Simulation summary

## HfSeHBr, neutral Hf vacancy in a sheet, 36-atom cell
EV93 results
computed widest gap near the Fermi level: 1.890 eV
computed gap between filled and empty levels: 0.719 eV

## Ge4RuP4 (space group P1), S substituting for P (site 4 of 4), 1 in 16
DFT (r2SCAN) results
computed widest gap near the Fermi level: 1.152 eV
computed gap between filled and empty levels: 0.000 eV